Relaxed structures from a DFT study of a Ga vacancy near the interface of SiO2 on GaN(1-100)

They can include metastable forms and reference structures, such as a clean host or a free molecule. Learned potentials proposed many of the starting structures, and made any amorphous part.

A periodic cell (Ga79H4N80O70Si35, charge -3), relaxed in r2SCAN:
268
Lattice="12.7344 0 0 0 10.3688 0 -0.7418 0.9081 25.2844" pbc="T T T"
N 10.882 4.719 0.394
Ga 10.936 2.714 0.583
N 4.58 4.828 0.623
Ga 1.385 8.053 0.617
N 10.824 9.891 0.615
N 1.496 10.022 0.577
Ga 1.365 2.773 0.689
N 7.715 4.606 0.691
N 1.405 4.742 0.659
Ga 10.939 7.949 0.651
Ga 7.747 8.004 0.719
Ga 4.577 2.858 0.806
Ga 4.542 8.054 0.823
N 4.629 10.005 0.831
Ga 7.743 2.682 0.946
N 7.695 9.969 0.905
N 12.504 2.136 1.361
Ga 12.521 0.292 1.507
Ga 12.496 5.388 1.518
N 12.549 7.393 1.547
Ga 9.363 5.347 1.562
Ga 2.95 5.456 1.606
N 9.347 7.299 1.63
Ga 9.358 0.215 1.728
Ga 2.978 0.285 1.701
N 2.984 2.228 1.682
N 9.399 2.154 1.713
Ga 6.17 5.411 1.664
N 2.921 7.403 1.671
N 6.157 7.356 1.693
Ga 6.15 0.263 1.847
N 6.113 2.202 1.823
N 12.506 4.967 3.338
N 2.981 4.798 3.437
N 9.344 4.762 3.42
Ga 12.531 7.957 3.419
N 12.528 9.93 3.364
Ga 2.907 2.831 3.514
Ga 9.449 2.799 3.523
N 6.155 4.797 3.498
Ga 2.931 8.016 3.506
Ga 6.159 7.994 3.532
Ga 9.363 7.964 3.473
N 9.349 9.905 3.517
N 2.972 9.956 3.492
Ga 6.152 2.843 3.605
N 6.151 9.941 3.62
Ga 1.31 5.376 4.306
Ga 10.988 5.371 4.318
Ga 7.791 0.241 4.438
Ga 1.33 0.291 4.35
Ga 4.523 0.258 4.443
Ga 10.986 0.258 4.365
N 7.758 2.19 4.438
Ga 4.536 5.426 4.392
Ga 7.784 5.404 4.38
N 1.375 7.37 4.431
N 4.544 7.375 4.432
N 7.76 7.352 4.427
N 10.938 7.363 4.411
N 1.503 2.13 4.486
N 10.811 2.093 4.531
N 4.563 2.202 4.454
Ga 1.352 2.814 6.178
Ga 10.95 2.808 6.206
N 1.367 4.782 6.21
N 4.559 4.787 6.249
N 7.762 4.776 6.24
N 10.935 4.776 6.219
Ga 1.369 8.011 6.236
Ga 7.764 8.008 6.246
Ga 10.956 8 6.222
N 1.363 9.949 6.234
N 10.956 9.934 6.249
Ga 4.539 2.825 6.257
Ga 7.784 2.813 6.251
Ga 4.54 8.016 6.256
N 4.543 9.965 6.279
N 7.764 9.959 6.28
Ga 2.941 5.42 7.122
Ga 6.165 5.42 7.133
Ga 9.365 5.408 7.138
Ga 12.519 5.409 7.127
Ga -0.206 10.603 7.14
Ga 2.932 10.622 7.138
Ga 6.152 10.611 7.141
Ga 9.38 10.618 7.135
N 2.967 2.197 7.195
N 6.165 2.195 7.174
N 9.338 2.193 7.238
N 12.52 2.183 7.188
N -0.197 7.361 7.219
N 2.958 7.374 7.217
N 6.148 7.374 7.174
N 9.359 7.362 7.171
Ga -0.224 2.833 8.972
Ga 2.964 2.839 8.97
Ga 6.167 2.839 8.981
Ga 9.336 2.836 9.027
N -0.221 4.79 9.01
N 2.956 4.799 8.991
N 6.17 4.795 9.002
N 9.35 4.788 9.016
Ga -0.183 8.017 9.036
Ga 2.956 8.027 9.042
Ga 6.143 8.02 8.991
Ga 9.368 8.02 8.972
N -0.206 9.963 9.01
N 2.957 9.97 9
N 6.145 9.969 8.99
N 9.35 9.971 9.002
N 1.37 2.18 9.882
N 4.573 2.189 9.89
Ga 4.558 5.444 9.867
Ga 7.767 5.411 9.925
Ga 10.931 5.415 9.939
Ga 1.367 5.456 9.9
N 7.761 7.364 9.872
Ga 1.379 10.585 9.923
Ga 4.548 10.6 9.894
Ga 7.739 10.63 9.864
Ga 10.944 10.613 9.899
N 7.731 2.215 9.982
N 10.931 2.202 9.965
N 4.551 7.394 9.991
N 10.951 7.369 9.96
N 1.401 7.4 10.091
Ga 1.376 2.877 11.635
Ga 7.771 8.043 11.639
Ga 4.553 2.854 11.663
N 1.359 4.841 11.731
N 4.562 4.813 11.69
N 4.531 9.967 11.736
N 7.719 9.988 11.683
N 10.946 9.96 11.737
Ga 7.711 2.841 11.816
Ga 10.938 2.854 11.775
N 7.785 4.785 11.812
N 10.906 4.803 11.815
Ga 4.576 8.033 11.833
Ga 10.953 8.013 11.76
N 1.386 9.94 11.77
Ga 1.405 8.019 11.991
N 2.95 2.239 12.535
N -0.163 2.154 12.626
N 6.251 7.345 12.624
Ga 9.323 10.593 12.59
N 6.086 2.15 12.742
N 9.335 2.157 12.662
Ga -0.217 5.374 12.749
Ga 2.982 5.42 12.65
Ga 6.146 5.387 12.652
N 9.32 7.431 12.66
Ga -0.203 10.551 12.688
Ga 2.96 10.622 12.716
Ga 6.132 10.555 12.663
Ga 9.343 5.448 12.802
N -0.245 7.33 12.915
N 3.106 7.375 13.12
H 9.364 2.428 13.646
Si 0.035 2.77 14.245
Si 2.892 2.876 14.167
O 5.987 4.426 14.2
O 2.884 4.464 14.166
O 6.098 9.554 14.204
O 9.167 9.788 14.199
H 2.885 10.308 14.199
Si 5.75 2.852 14.331
O -0.194 4.352 14.269
Si 6.376 7.98 14.26
Si 9.22 8.192 14.256
O -0.228 9.627 14.282
Si 12.15 8.084 14.507
O 9.476 5.051 14.595
O 1.505 2.318 14.801
O 4.267 2.376 14.846
Si 3.635 7.486 14.877
O 7.833 7.616 14.906
O 5.218 7.099 14.973
O 10.606 7.768 14.955
O 11.648 1.933 15.062
O 6.668 2.168 15.441
O 3.673 8.924 15.683
O 0.166 7.388 15.756
O 2.857 6.457 15.851
Si 9.374 4.73 16.162
O 7.91 4.158 16.517
Si 11.374 2.305 16.602
O 10.394 3.557 16.616
Si 7.277 2.723 16.82
O 8.265 1.506 17.131
O 0.048 2.72 17.264
O 9.629 5.895 17.252
Si 3.904 9.174 17.282
O 10.784 1.047 17.426
Si 0.104 7.604 17.371
Si 2.794 6.428 17.479
O 0.413 9.184 17.561
O 2.81 10.311 17.661
O 1.252 6.604 17.937
O 3.644 7.719 17.967
O 5.301 9.638 17.987
O 6.304 2.971 18.068
Si 9.362 1.103 18.204
O 3.425 5.106 18.158
O 11.491 7.315 18.193
Si 1.449 9.995 18.486
Si 10.128 6.56 18.634
Si 0.44 2.511 18.816
O 9.005 10.052 18.8
O 0.825 0.972 19.076
O 1.656 3.472 19.114
O 8.944 7.539 19.125
O 9.407 2.273 19.322
Si 3.115 4.036 19.349
O 4.16 2.815 19.376
Si 5.748 2.571 19.524
Si 5.631 9.855 19.593
O 11.95 2.955 19.744
O 1.841 8.99 19.658
O 6.056 1.025 19.821
Si 8.557 8.92 19.848
O 10.442 5.625 19.936
O 6.937 8.984 20.041
Si 10.598 2.407 20.426
O 4.303 9.578 20.493
O 6.4 3.422 20.734
O 3.136 4.685 20.811
Si 2.917 8.77 20.831
O 10.896 0.906 20.897
O 3.343 7.233 20.87
O 8.171 5.328 21.134
O 5.487 5.815 21.21
O 9.43 9.114 21.204
Si 9.774 5.103 21.342
O 10.107 3.517 21.475
Si 3.892 5.896 21.54
Si 6.702 4.788 21.556
O 12.064 9.009 21.764
Si 10.721 9.932 21.799
O 2.057 9.133 22.124
O 10.36 5.794 22.698
Si 0.585 9.305 22.803
O 3.465 5.819 23.097
O 0.343 10.895 23.096
O 6.706 4.655 23.161
O 10.526 10.491 23.276
O 8.176 10.991 23.796
O 2.665 11.202 23.815
O 8.261 6.579 23.888
O 5.426 11.043 23.873
Si 9.868 6.48 24.121
O 5.626 6.786 24.082
O 0.554 8.43 24.142
Si 9.695 1.052 24.284
Si 1.144 1.293 24.264
O 9.916 2.63 24.295
O 0.951 2.868 24.324
Si 6.903 5.838 24.261
O 10.385 7.968 24.325
Si 4.041 6.62 24.384
Si 4.038 1.279 24.508
O 4.08 2.876 24.536
O 3.504 8.111 24.512
H 7.021 8.685 24.497
Si 6.85 1.143 24.551
O 6.92 2.718 24.659
H 0.695 6.001 24.984

A periodic cell (Ga79H4N80O70Si35, charge -2, net moment 1 μB), relaxed in r2SCAN:
268
Lattice="12.7344 0 0 0 10.3688 0 -0.7418 0.9081 25.2844" pbc="T T T"
N 10.882 4.726 0.386
Ga 10.855 2.761 0.57
N 4.582 4.846 0.623
Ga 10.933 7.945 0.645
Ga 1.397 8.051 0.606
N 10.838 9.898 0.627
N 1.48 10.037 0.589
Ga 1.451 2.828 0.694
N 7.715 4.618 0.685
N 1.41 4.766 0.653
Ga 7.745 8.02 0.704
Ga 4.6 2.884 0.813
Ga 4.55 8.066 0.813
N 4.629 10.02 0.823
N 7.698 9.988 0.897
Ga 7.735 2.703 0.953
N 12.511 2.107 1.284
Ga 12.521 0.198 1.529
Ga 12.495 5.427 1.502
N 12.553 7.414 1.544
Ga 9.349 5.365 1.559
Ga 2.966 5.479 1.61
N 9.345 7.312 1.62
Ga 9.352 0.217 1.734
Ga 2.987 0.286 1.706
N 2.999 2.235 1.683
N 9.402 2.161 1.715
Ga 6.174 5.429 1.662
N 2.926 7.421 1.665
N 6.162 7.372 1.684
Ga 6.152 0.269 1.846
N 6.117 2.208 1.828
N 12.506 4.933 3.304
N 2.985 4.804 3.429
N 9.341 4.768 3.409
Ga 12.533 7.962 3.424
N 12.529 9.94 3.372
Ga 2.927 2.839 3.527
Ga 9.435 2.809 3.536
N 6.156 4.804 3.49
Ga 2.934 8.019 3.508
Ga 6.161 8 3.53
Ga 9.362 7.965 3.473
N 9.349 9.909 3.514
N 2.975 9.961 3.49
Ga 6.155 2.852 3.611
N 6.152 9.945 3.613
Ga 1.309 5.371 4.298
Ga 10.99 5.365 4.309
Ga 7.788 0.24 4.443
Ga 1.344 0.293 4.363
Ga 4.53 0.257 4.449
Ga 10.974 0.259 4.378
N 1.484 2.142 4.448
N 7.761 2.19 4.435
Ga 4.54 5.433 4.394
Ga 7.782 5.41 4.383
N 1.371 7.366 4.418
N 4.545 7.38 4.424
N 7.762 7.356 4.42
N 10.945 7.358 4.397
N 10.838 2.106 4.494
N 4.566 2.203 4.451
Ga 1.35 2.812 6.165
Ga 10.954 2.805 6.193
N 1.365 4.78 6.19
N 4.56 4.787 6.24
N 7.763 4.776 6.232
N 10.938 4.774 6.2
Ga 1.369 8.006 6.234
Ga 7.765 8.007 6.248
Ga 10.958 7.995 6.22
N 1.365 9.947 6.222
N 10.956 9.933 6.238
Ga 4.543 2.826 6.261
Ga 7.783 2.814 6.255
Ga 4.542 8.015 6.258
N 4.544 9.964 6.273
N 7.764 9.957 6.275
Ga 2.94 5.418 7.117
Ga 6.166 5.419 7.135
Ga 9.368 5.405 7.133
Ga 12.52 5.406 7.122
Ga -0.205 10.599 7.14
Ga 2.934 10.618 7.141
Ga 6.152 10.608 7.144
Ga 9.379 10.613 7.139
N 2.961 2.194 7.176
N 6.166 2.193 7.167
N 9.346 2.19 7.219
N 12.522 2.179 7.171
N -0.197 7.359 7.208
N 2.957 7.372 7.205
N 6.149 7.373 7.166
N 9.362 7.359 7.16
Ga -0.223 2.828 8.964
Ga 2.961 2.835 8.962
Ga 6.167 2.836 8.98
Ga 9.34 2.831 9.019
N -0.22 4.786 8.995
N 2.954 4.794 8.976
N 6.17 4.791 8.993
N 9.352 4.783 9.002
Ga -0.182 8.012 9.035
Ga 2.955 8.022 9.04
Ga 6.144 8.015 8.991
Ga 9.37 8.014 8.97
N -0.205 9.958 8.998
N 2.957 9.966 8.992
N 6.146 9.964 8.983
N 9.352 9.967 8.993
N 1.369 2.175 9.87
N 4.571 2.184 9.877
Ga 4.556 5.439 9.861
Ga 7.769 5.406 9.92
Ga 10.932 5.409 9.934
Ga 1.367 5.45 9.894
N 7.763 7.359 9.862
Ga 1.378 10.58 9.921
Ga 4.548 10.595 9.892
Ga 7.74 10.625 9.862
Ga 10.946 10.608 9.896
N 7.735 2.21 9.968
N 10.933 2.197 9.952
N 4.55 7.39 9.982
N 10.952 7.363 9.95
N 1.401 7.396 10.081
Ga 1.376 2.871 11.629
Ga 7.772 8.037 11.634
Ga 4.552 2.849 11.656
N 1.359 4.835 11.72
N 4.561 4.807 11.68
N 4.531 9.962 11.728
N 7.72 9.982 11.675
N 10.947 9.955 11.728
Ga 7.712 2.836 11.809
Ga 10.939 2.848 11.769
N 7.785 4.779 11.8
N 10.906 4.797 11.805
Ga 4.575 8.027 11.831
Ga 10.955 8.007 11.756
N 1.386 9.934 11.761
Ga 1.407 8.013 11.991
N 2.949 2.232 12.526
N -0.163 2.148 12.618
Ga 2.982 5.414 12.645
Ga 6.146 5.381 12.644
N 6.25 7.339 12.615
Ga 9.324 10.587 12.585
N 6.086 2.144 12.729
N 9.336 2.151 12.65
Ga -0.216 5.369 12.742
N 9.321 7.425 12.651
Ga -0.203 10.546 12.684
Ga 6.132 10.55 12.657
Ga 2.959 10.617 12.711
Ga 9.343 5.442 12.795
N -0.244 7.324 12.906
N 3.105 7.37 13.112
H 9.365 2.423 13.635
Si 0.035 2.766 14.239
Si 2.892 2.87 14.16
O 5.987 4.42 14.188
O 2.883 4.458 14.157
O 6.097 9.547 14.195
O 9.168 9.781 14.192
H 2.885 10.298 14.193
Si 5.751 2.846 14.321
O -0.195 4.348 14.259
Si 6.376 7.974 14.253
Si 9.221 8.185 14.25
O -0.228 9.621 14.274
Si 12.15 8.078 14.502
O 9.466 5.043 14.585
O 1.505 2.312 14.793
O 4.269 2.368 14.833
Si 3.634 7.482 14.875
O 7.833 7.609 14.896
O 10.607 7.759 14.947
O 5.216 7.092 14.962
O 11.647 1.931 15.056
O 6.671 2.163 15.429
O 0.169 7.382 15.749
O 3.673 8.919 15.68
O 2.858 6.451 15.849
Si 9.363 4.727 16.154
O 7.903 4.154 16.515
Si 11.367 2.307 16.595
O 10.386 3.558 16.608
Si 7.265 2.721 16.815
O 8.243 1.499 17.143
O 9.615 5.897 17.241
O 0.036 2.725 17.264
Si 3.902 9.172 17.278
O 10.774 1.049 17.415
Si 0.104 7.598 17.363
Si 2.793 6.425 17.477
O 0.411 9.177 17.555
O 2.807 10.309 17.66
O 1.25 6.599 17.934
O 3.639 7.719 17.968
O 5.299 9.638 17.983
O 6.281 2.975 18.054
Si 9.357 1.105 18.2
O 3.424 5.105 18.161
O 11.488 7.31 18.183
Si 1.444 9.994 18.479
Si 10.123 6.56 18.618
Si 0.433 2.509 18.812
O 9.018 10.055 18.812
O 0.81 0.967 19.069
O 1.654 3.462 19.113
O 8.944 7.54 19.125
O 9.407 2.278 19.317
O 4.157 2.824 19.401
Si 3.107 4.039 19.351
Si 5.745 2.576 19.516
Si 5.633 9.862 19.584
O 1.834 8.995 19.66
O 6.06 1.031 19.815
O 11.951 2.953 19.755
Si 8.555 8.92 19.846
O 10.437 5.621 19.922
O 6.937 8.989 20.04
Si 10.591 2.414 20.423
O 4.304 9.59 20.489
O 6.41 3.427 20.725
O 3.11 4.701 20.811
Si 2.917 8.789 20.826
O 10.879 0.917 20.92
O 3.336 7.252 20.895
O 8.164 5.348 21.133
O 5.473 5.817 21.205
O 9.426 9.108 21.212
Si 9.766 5.107 21.323
O 10.092 3.521 21.475
Si 6.696 4.797 21.541
Si 3.879 5.903 21.536
O 12.067 9.017 21.761
Si 10.716 9.931 21.793
O 2.065 9.177 22.124
O 10.354 5.796 22.689
Si 0.588 9.32 22.79
O 3.467 5.818 23.102
O 0.328 10.907 23.103
O 6.702 4.671 23.153
O 10.532 10.47 23.289
O 2.642 0.897 23.832
O 8.2 11.04 23.806
O 8.26 6.599 23.893
O 5.43 11.086 23.874
Si 9.866 6.487 24.099
O 5.627 6.808 24.088
O 0.56 8.446 24.135
Si 6.899 5.851 24.249
Si 9.728 1.052 24.287
Si 1.112 1.306 24.271
O 10.032 2.626 24.323
O 10.401 7.964 24.328
O 0.835 2.877 24.353
Si 4.041 6.633 24.375
Si 6.86 1.176 24.549
Si 4.036 1.312 24.507
O 4.08 2.909 24.539
O 3.497 8.122 24.508
H 7.031 8.718 24.479
O 6.954 2.75 24.662
H 0.705 6.013 24.973

A periodic cell (Ga79H4N80O70Si35, charge -2, net moment 1 μB), relaxed in r2SCAN:
268
Lattice="12.7344 0 0 0 10.3688 0 -0.7418 0.9081 25.2844" pbc="T T T"
N 10.88 4.72 0.385
Ga 10.926 2.714 0.573
N 1.417 4.749 0.642
N 4.579 4.832 0.623
Ga 1.391 8.06 0.616
N 10.838 9.897 0.624
N 1.483 10.032 0.586
Ga 1.382 2.776 0.681
N 7.716 4.61 0.688
Ga 7.742 8.011 0.713
Ga 10.933 7.956 0.652
Ga 4.582 2.862 0.801
Ga 4.547 8.059 0.818
N 4.628 10.009 0.833
Ga 7.741 2.685 0.939
N 7.697 9.975 0.907
N 12.506 2.18 1.383
Ga 12.489 5.401 1.407
Ga 12.522 0.318 1.511
Ga 9.351 5.355 1.551
Ga 2.961 5.468 1.6
N 9.347 7.305 1.627
N 12.547 7.374 1.568
Ga 9.358 0.217 1.727
Ga 2.98 0.288 1.701
N 2.987 2.233 1.681
N 9.4 2.157 1.711
Ga 6.171 5.416 1.658
N 2.92 7.413 1.673
N 6.157 7.36 1.692
Ga 6.151 0.267 1.846
N 6.115 2.205 1.822
N 12.511 5.021 3.316
N 2.986 4.804 3.432
N 9.344 4.765 3.413
Ga 12.533 8.007 3.419
N 12.529 9.957 3.364
Ga 2.924 2.832 3.514
Ga 9.434 2.797 3.522
N 6.157 4.798 3.493
Ga 2.936 8.027 3.504
Ga 6.16 7.998 3.53
Ga 9.36 7.97 3.468
N 9.357 9.911 3.52
N 2.965 9.967 3.498
Ga 6.154 2.843 3.604
N 6.152 9.943 3.618
Ga 1.376 5.393 4.348
Ga 7.789 0.239 4.442
Ga 1.332 0.318 4.354
Ga 4.528 0.258 4.448
Ga 10.984 0.284 4.369
N 7.76 2.189 4.438
Ga 4.549 5.432 4.396
Ga 7.775 5.408 4.383
Ga 10.929 5.379 4.356
N 10.956 7.35 4.396
N 1.361 7.364 4.419
N 4.542 7.38 4.43
N 7.765 7.356 4.424
N 10.839 2.134 4.511
N 1.48 2.174 4.468
N 4.562 2.203 4.454
Ga 1.357 2.814 6.19
Ga 10.947 2.804 6.215
N 1.368 4.787 6.21
N 4.561 4.79 6.245
N 7.764 4.777 6.236
N 10.938 4.779 6.218
Ga 1.369 8.018 6.242
Ga 10.96 8.004 6.226
N 10.957 9.94 6.235
N 1.365 9.957 6.221
Ga 4.544 2.827 6.262
Ga 7.782 2.814 6.255
Ga 4.544 8.019 6.26
Ga 7.764 8.01 6.25
N 4.545 9.967 6.277
N 7.765 9.959 6.278
Ga 2.951 5.424 7.135
Ga 6.167 5.42 7.14
Ga 9.36 5.41 7.149
Ga 12.521 5.416 7.139
Ga -0.205 10.603 7.144
Ga 2.936 10.62 7.145
Ga 6.153 10.611 7.147
Ga 9.379 10.614 7.142
N 2.966 2.197 7.189
N 6.166 2.196 7.172
N 9.341 2.192 7.232
N 12.521 2.185 7.184
N -0.196 7.366 7.214
N 2.956 7.378 7.21
N 6.15 7.374 7.171
N 9.365 7.364 7.163
Ga -0.223 2.83 8.977
Ga 2.965 2.836 8.975
Ga 6.168 2.837 8.985
Ga 9.338 2.832 9.031
N -0.22 4.79 9.004
N 2.956 4.797 8.987
N 6.171 4.793 8.999
N 9.352 4.785 9.012
Ga -0.181 8.017 9.045
Ga 2.956 8.027 9.047
Ga 6.144 8.018 8.995
Ga 9.371 8.018 8.976
N -0.204 9.963 9.003
N 2.957 9.969 8.997
N 6.146 9.967 8.988
N 9.353 9.97 8.998
N 1.371 2.178 9.879
N 4.573 2.187 9.886
Ga 4.56 5.442 9.872
Ga 7.768 5.408 9.93
Ga 10.932 5.412 9.945
Ga 1.369 5.454 9.905
N 7.764 7.361 9.867
Ga 1.379 10.583 9.928
Ga 4.55 10.597 9.899
Ga 7.74 10.627 9.867
Ga 10.946 10.611 9.903
N 7.734 2.212 9.977
N 10.933 2.2 9.962
N 4.551 7.392 9.987
N 10.953 7.366 9.956
N 1.402 7.399 10.088
Ga 1.377 2.873 11.639
Ga 7.773 8.039 11.64
Ga 4.554 2.85 11.666
N 1.359 4.836 11.728
N 4.562 4.809 11.688
N 4.532 9.963 11.734
N 7.72 9.983 11.68
N 10.947 9.956 11.734
Ga 7.711 2.837 11.819
Ga 10.939 2.85 11.78
N 7.785 4.781 11.808
N 10.907 4.799 11.812
Ga 4.576 8.029 11.838
Ga 10.955 8.009 11.764
N 1.387 9.936 11.768
Ga 1.408 8.015 12
N 2.951 2.233 12.533
N -0.162 2.15 12.624
N 6.251 7.341 12.62
Ga 9.324 10.588 12.592
N 6.087 2.145 12.739
N 9.336 2.152 12.659
Ga 2.982 5.416 12.653
Ga 6.147 5.383 12.654
N 9.321 7.426 12.656
Ga -0.202 10.547 12.692
Ga 2.961 10.618 12.718
Ga 6.133 10.551 12.664
Ga -0.216 5.37 12.752
Ga 9.343 5.444 12.804
N -0.244 7.325 12.913
N 3.105 7.371 13.118
H 9.365 2.423 13.644
Si 0.035 2.764 14.248
Si 2.892 2.87 14.169
O 5.987 4.42 14.196
O 2.882 4.458 14.164
O 6.098 9.548 14.2
O 9.167 9.782 14.198
H 2.887 10.297 14.199
Si 5.751 2.846 14.332
O -0.195 4.346 14.267
Si 6.376 7.975 14.26
Si 9.221 8.186 14.257
O -0.226 9.62 14.28
Si 12.151 8.078 14.51
O 9.468 5.04 14.59
O 1.505 2.311 14.799
O 4.269 2.368 14.841
Si 3.634 7.482 14.883
O 7.833 7.609 14.902
O 5.216 7.091 14.966
O 10.607 7.76 14.952
O 11.646 1.926 15.059
O 6.67 2.162 15.439
O 3.675 8.919 15.686
O 0.168 7.379 15.754
O 2.858 6.45 15.854
Si 9.365 4.723 16.16
O 7.902 4.154 16.52
Si 11.366 2.298 16.6
O 10.383 3.547 16.61
Si 7.271 2.718 16.823
O 8.252 1.498 17.14
O 9.625 5.892 17.244
O 0.036 2.718 17.264
Si 3.902 9.17 17.287
O 10.776 1.038 17.421
Si 0.105 7.596 17.37
Si 2.793 6.421 17.483
O 0.416 9.175 17.558
O 2.809 10.308 17.667
O 1.249 6.594 17.938
O 3.637 7.716 17.971
O 5.299 9.632 17.992
O 6.294 2.968 18.069
Si 9.358 1.097 18.205
O 3.427 5.102 18.164
O 11.488 7.312 18.189
Si 1.445 9.991 18.486
Si 10.124 6.557 18.624
Si 0.434 2.505 18.814
O 9.008 10.049 18.811
O 0.811 0.964 19.073
O 1.657 3.459 19.106
O 8.941 7.534 19.124
O 9.41 2.27 19.321
O 4.16 2.814 19.394
Si 3.11 4.03 19.351
Si 5.747 2.566 19.526
Si 5.63 9.851 19.596
O 1.833 8.991 19.666
O 6.056 1.021 19.826
O 11.952 2.95 19.754
Si 8.553 8.913 19.849
O 10.439 5.62 19.927
O 6.934 8.978 20.048
Si 10.596 2.406 20.427
O 4.3 9.577 20.5
O 6.407 3.415 20.738
O 3.117 4.684 20.814
Si 2.914 8.77 20.832
O 10.887 0.908 20.916
O 3.338 7.233 20.881
O 8.165 5.336 21.134
O 5.476 5.805 21.214
O 9.427 9.102 21.21
Si 9.768 5.101 21.327
O 10.1 3.517 21.476
Si 6.7 4.786 21.549
Si 3.881 5.89 21.537
O 12.061 9.001 21.769
Si 10.716 9.924 21.796
O 2.056 9.129 22.134
O 10.352 5.798 22.691
Si 0.582 9.3 22.801
O 3.462 5.813 23.102
O 0.336 10.889 23.102
O 6.712 4.663 23.161
O 10.527 10.467 23.287
O 8.183 10.993 23.807
O 2.659 11.204 23.825
O 8.259 6.601 23.898
O 5.427 11.045 23.88
Si 9.864 6.487 24.101
O 5.624 6.796 24.091
O 0.546 8.432 24.152
Si 9.706 1.045 24.281
Si 1.137 1.291 24.261
O 9.944 2.622 24.299
O 0.933 2.866 24.326
Si 6.901 5.846 24.253
O 10.407 7.96 24.342
Si 4.037 6.623 24.378
Si 6.853 1.148 24.549
Si 4.037 1.282 24.506
O 4.079 2.879 24.535
O 3.492 8.11 24.517
H 7.023 8.694 24.492
O 6.927 2.722 24.655
H 0.73 5.994 24.963
